We ran HSE on the (010) facet of ZnCd2Se3 (space group #44) (12.6 Å film) and found that its mean distance to the nearest neighbour is 2.520 Å, its distance between the film's outermost nuclei is 10.76 Å and its shortest distance between two atoms is 2.437 Å. We ran HSE on the (010) facet of SnPb4Se4Te (space group #8) (6.5 Å film) and found that its mean distance to the nearest neighbour is 2.766 Å, its distance between the film's outermost nuclei is 4.507 Å and its shortest distance between two atoms is 2.522 Å. When the (110) surface of NaCuC2 (space group P4/mmm) (10.5 Å film) is calculated with HSE, the mean distance to the nearest neighbour is 1.761 Å, the distance between the film's outermost nuclei is 8.177 Å and the shortest distance between two atoms is 1.239 Å. When the (001) surface of Bi2O2S (space group Pnnm) (9.5 Å film) is calculated with HSE, the mean distance to the nearest neighbour is 2.261 Å, the distance between the film's outermost nuclei is 7.802 Å and the shortest distance between two atoms is 2.089 Å. When the (001) facet of Ga2PtLa (space group #63) (8.6 Å film) is calculated with r²SCAN, the mean distance to the nearest neighbour is 2.664 Å, the distance between the film's outermost nuclei is 6.626 Å and the shortest distance between two atoms is 2.451 Å. When the (11-20) surface of SrPtSb (space group P-6m2) (4.5 Å film) is calculated with r²SCAN, the mean distance to the nearest neighbour is 2.776 Å, the distance between the film's outermost nuclei is 3.403 Å and the shortest distance between two atoms is 2.597 Å. We ran r2SCAN+D3(BJ) on an atomically thin sheet of ordered Hf0.6Ti0.4SSe (space group #8) (2 layers) and found that its mean distance to the nearest neighbour is 2.511 Å, its height between the outermost atoms is 9.369 Å and its mean spacing of the layers is 6.020 Å. When the (11-20) facet of AlGa2Ni2 (space group #164) (8.0 Å film) is calculated with r²SCAN, the mean distance to the nearest neighbour is 2.388 Å, the distance between the film's outermost nuclei is 6.116 Å and the shortest distance between two atoms is 2.360 Å. When the (10-11) facet of Ta2SrO6 (space group #162) (10.4 Å film) is calculated with HSE, the mean distance to the nearest neighbour is 1.967 Å, the distance between the film's outermost nuclei is 9.138 Å and the shortest distance between two atoms is 1.793 Å. We ran r²SCAN on the (110) facet of PdZrHfMg (space group #99) (6.9 Å film) and found that its mean distance to the nearest neighbour is 2.804 Å, its distance between the film's outermost nuclei is 4.809 Å and its shortest distance between two atoms is 2.690 Å. When the (110) facet of Ru5WSc4 (space group #123) (4.4 Å film) is calculated with r²SCAN, the mean distance to the nearest neighbour is 2.552 Å, the distance between the film's outermost nuclei is 2.537 Å and the shortest distance between two atoms is 2.403 Å. We ran r²SCAN on the (11-20) surface of CsHgTlCl6 (space group P312) (13.7 Å film) and found that its mean distance to the nearest neighbour is 2.553 Å, its distance between the film's outermost nuclei is 13.59 Å and its shortest distance between two atoms is 2.308 Å. We ran r²SCAN on the (110) surface of CaAuInGa (space group Cmc21) (8.3 Å film) and found that its mean distance to the nearest neighbour is 2.762 Å, its distance between the film's outermost nuclei is 7.397 Å and its shortest distance between two atoms is 2.644 Å. When the (100) facet of In2AgAsSe2 (space group #119) (8.5 Å film) is calculated with r²SCAN, the mean distance to the nearest neighbour is 2.585 Å, the distance between the film's outermost nuclei is 7.267 Å and the shortest distance between two atoms is 2.500 Å. We ran r²SCAN on the (0001) facet of Co2Rh7 (space group #162) (12.8 Å film) (remark: not the ground state) and found that its mean distance to the nearest neighbour is 2.594 Å, its distance between the film's outermost nuclei is 10.69 Å and its shortest distance between two atoms is 2.572 Å. When the (110) facet of Mo4W2Nb (space group #69) (3.9 Å film) is calculated with r²SCAN, the mean distance to the nearest neighbour is 2.458 Å, the distance between the film's outermost nuclei is 2.353 Å and the shortest distance between two atoms is 2.291 Å. We ran HSE on the (11-20) surface of ZnSe (space group R3m) (6.0 Å film) and found that its mean distance to the nearest neighbour is 2.406 Å, its distance between the film's outermost nuclei is 4.312 Å and its shortest distance between two atoms is 2.376 Å. We ran r²SCAN on the (11-20) facet of InVTiC (space group #186) (4.6 Å film) and found that its mean distance to the nearest neighbour is 2.178 Å, its distance between the film's outermost nuclei is 3.242 Å and its shortest distance between two atoms is 1.904 Å. We ran r2SCAN+D3(BJ) on an atomically thin sheet of 1T-PdSe2 (1 layer) and found that its mean distance to the nearest neighbour is 2.502 Å, its height between the outermost atoms is 2.667 Å and its lattice constant a is 3.666 Å. When the (010) facet of Ga2IrLa5 (space group #55) (12.1 Å film) is calculated with r²SCAN, the mean distance to the nearest neighbour is 2.955 Å, the distance between the film's outermost nuclei is 10.99 Å and the shortest distance between two atoms is 2.703 Å. We ran HSE on the (100) facet of ordered Cs0.2Rb0.8F (space group #12) (5.8 Å film) and found that its mean distance to the nearest neighbour is 2.581 Å, its distance between the film's outermost nuclei is 4.139 Å and its shortest distance between two atoms is 2.539 Å. We ran GGA-PBEsol on a thin film exposing the (110) face of SnPtSc2 (about 9 Å thick (on the ordered crystal's own axes), with Hf for the outermost Sc) and found that its mean distance to the nearest neighbour is 2.774 Å, its height between the outermost atoms is 7.569 Å and its distance from a replaced site to the nearest atom of the rest of the film is 2.674 Å. We ran r²SCAN on the (100) facet of GaCu2Pt5 (space group #55) (8.1 Å film) and found that its mean distance to the nearest neighbour is 2.549 Å, its distance between the film's outermost nuclei is 7.225 Å and its shortest distance between two atoms is 2.457 Å. We ran HSE on the (100) facet of Hg2MgSe3 (space group #44) (4.3 Å film) and found that its mean distance to the nearest neighbour is 2.539 Å, its distance between the film's outermost nuclei is 2.583 Å and its shortest distance between two atoms is 2.511 Å. When the (100) facet of AlTiZrSc (space group #129) (4.2 Å film) is calculated with r²SCAN, the mean distance to the nearest neighbour is 2.800 Å, the distance between the film's outermost nuclei is 2.390 Å and the shortest distance between two atoms is 2.736 Å. When the (11-20) surface of Pt2NiAg (space group R-3m) (5.5 Å film) is calculated with r²SCAN, the mean distance to the nearest neighbour is 2.588 Å, the distance between the film's outermost nuclei is 4.362 Å and the shortest distance between two atoms is 2.510 Å. When a thin film exposing the (001) face of NbTa10 (about 7 Å thick ({510} on the underlying cubic axes), with V for the outermost Ta) is calculated with GGA-PBEsol, the mean distance to the nearest neighbour is 2.661 Å, the height between the outermost atoms is 5.754 Å and the distance from a replaced site to the nearest atom of the rest of the film is 2.585 Å. We ran r²SCAN on the (010) facet of Al6Cu2NiPt (space group #8) (4.1 Å film) and found that its mean distance to the nearest neighbour is 2.445 Å, its distance between the film's outermost nuclei is 2.179 Å and its shortest distance between two atoms is 2.380 Å. When the (101) facet of SnV2 (space group #139) (9.1 Å film) is calculated with r²SCAN (remark: doubtful), the mean distance to the nearest neighbour is 2.627 Å, the distance between the film's outermost nuclei is 7.934 Å and the shortest distance between two atoms is 2.544 Å. When the (10-11) facet of Zn2MgN2 (space group #164) (5.1 Å film) is calculated with HSE, the mean distance to the nearest neighbour is 2.073 Å, the distance between the film's outermost nuclei is 3.686 Å and the shortest distance between two atoms is 1.987 Å. We ran r²SCAN on the (100) surface of Mn2Hg5 (space group P4/mbm) (9.7 Å film) and found that its mean distance to the nearest neighbour is 2.849 Å, its distance between the film's outermost nuclei is 9.270 Å and its shortest distance between two atoms is 2.781 Å. When the (11-20) facet of NiIrSi4 (space group #166) (7.8 Å film) is calculated with r²SCAN, the mean distance to the nearest neighbour is 2.360 Å, the distance between the film's outermost nuclei is 6.004 Å and the shortest distance between two atoms is 2.312 Å.